Within MACE-MPA-0 (machine-learned potential), Sr4ZnCdSn4O2S12 (space group P-4) is found to have a formation enthalpy of -1.23 eV/atom.
Within PET-OMat-S (machine-learned potential), HfS₃TaTe (space group P3m1) (remark: doubtful: it includes the strain energy of another functional's geometry) is found to have a formation enthalpy of -1.05 eV/atom.
Hg₂Pb₂SeTe₃ (space group R-3m) was studied in GGA-PBEsol, where its formation enthalpy equals -0.19 eV/atom.
RhSnTa₄ (space group I422) was studied in optB86b-vdW, where its formation enthalpy equals 0.01 eV/atom.
Within rSCAN, BiCuO₂ (space group P6₃/mmc) (remark: doubtful: it includes the strain energy of another functional's geometry) is found to have a formation enthalpy of -0.86 eV/atom.
ClCu₃I₂ (space group Imm2) was studied in HSE (remark: doubtful: it includes the strain energy of another functional's geometry), where its formation enthalpy equals -0.48 eV/atom.
Within GGA-PBEsol, CdHg₃STe₃ (space group Pmm2) is found to have a formation enthalpy of -0.22 eV/atom.
Within HSE, Ba2Zn2Sn (space group C2/c) is found to have a formation enthalpy of -0.37 eV/atom.
ordered Ge₀.₅Si₀.₅C (space group R3m) was studied in rev-vdW-DF2, where its formation enthalpy equals 0.28 eV/atom.
Within r²SCAN+rVV10, Se₂Si (space group Pa-3) (remark: doubtful: it includes the strain energy of another functional's geometry) is found to have a formation enthalpy of -0.01 eV/atom. In experiments on Se2Si (phase not stated), the formation enthalpy is -177.6 kJ/mol (single crystal, 298.15 K, fluorine combustion calorimetry).
CuNi₅Sb₂ (space group I4/mmm) was studied in r²SCAN+rVV10 (remark: doubtful: it includes the strain energy of another functional's geometry), where its formation enthalpy equals -0.07 eV/atom.
MgO₆Sc₂Si (space group R-3) was studied in RPA@r²SCAN, where its formation enthalpy equals -3.34 eV/atom.
Mo4SSe3Te4 (space group Cm) was studied in DFT-LDA (remark: doubtful: it includes the strain energy of another functional's geometry), where its formation enthalpy equals -0.53 eV/atom.
AlAs₄Ga₅N₂ (space group Cm) was studied in MS-B86bl (remark: doubtful: it includes the strain energy of another functional's geometry), where its formation enthalpy equals -0.18 eV/atom.
Ba₂CdF₂Se₂ (space group P-4m2) was studied in SevenNet-0+D3(BJ) (machine-learned potential), where its formation enthalpy equals -2.47 eV/atom.
Within GGA-PBEsol, columbite CdNb₂O₆ is found to have a formation enthalpy of -2.45 eV/atom.
Bi₂O₇Sr₂ (space group C2/m) was studied in r²SCAN, where its formation enthalpy equals -1.72 eV/atom.
RhYZn₄ (space group F-43m) was studied in WC, where its formation enthalpy equals -0.49 eV/atom.
Rh₅Ta (space group Cmmm) was studied in r²SCAN+SOC (remark: doubtful: it includes the strain energy of another functional's geometry), where its formation enthalpy equals -0.42 eV/atom.
Within GGA-PBEsol, Mg₃O₆Y₂ (space group R3m) is found to have a formation enthalpy of -3.02 eV/atom.
Within HSE, AgAlBa₂O₄ (space group P4/mmm) is found to have a formation enthalpy of -2.36 eV/atom.
Within PET-OMat-S (machine-learned potential), Fe6AlGaSi4 (space group P6/mmm) is found to have a formation enthalpy of -0.32 eV/atom.
Ag₄Au₄Si (space group I4/mmm) was studied in MACE-MPA-0 (machine-learned potential) (remark: doubtful: it relaxed to a cell whose proportions differ from the given one's by over 8%), where its formation enthalpy equals 0.02 eV/atom.
AuRbS₂ (space group Cmcm) was studied in GGA-PBEsol, where its formation enthalpy equals -0.59 eV/atom.
Se₃Y₂ (space group R-3) was studied in WC (remark: doubtful: it includes the strain energy of another functional's geometry), where its formation enthalpy equals -1.88 eV/atom.
Within r²SCAN-L, Nb₃Pb₂ (space group P4/mbm) (remark: doubtful: it includes the strain energy of another functional's geometry) is found to have a formation enthalpy of 0.50 eV/atom.
PdPtRhV (space group P4mm) was studied in HSE, where its formation enthalpy equals -0.42 eV/atom.
Within r²SCAN+D3(BJ), Ga₄Ge₄STe₃ (space group Pm) is found to have a formation enthalpy of -0.33 eV/atom.
C13H9BrN2O2S (space group P21/c) was studied in r²SCAN+D3(BJ), where its formation enthalpy equals -0.11 eV/atom.
HgS₂Sn (space group P-3m1) was studied in PET-OMat-S (machine-learned potential) (remark: doubtful: it relaxed to a cell whose proportions differ from the given one's by over 8%), where its formation enthalpy equals -0.28 eV/atom.
Co₅Ni₅Pd₂ (space group C2/m) was studied in PET-OMat-S (machine-learned potential), where its formation enthalpy equals 0.03 eV/atom.
Within GGA-PBEsol, As₄In₇P₂Sb (space group R3m) is found to have a formation enthalpy of -0.16 eV/atom.